Task: estimate the r2SCAN+U result for Na4Mn2O5 in Fddd.
Answer: principal component of the electric field gradient at the sodium site 2.08 ×10²¹ V/m², EFG asymmetry parameter η at the Na site 0.73, abs(C_Q) for Na 5.23 MHz, highest Na NQR frequency 2.84 MHz, principal component of the electric field gradient at the manganese site 3.04 ×10²¹ V/m² and EFG asymmetry parameter η at the Mn site 0.78

Task: estimate the r2SCAN result for La2MnNi3P4 in P-4m2.
Answer: ρλ product along the least favorable axis 46.7 ×10⁻¹⁶ Ω m²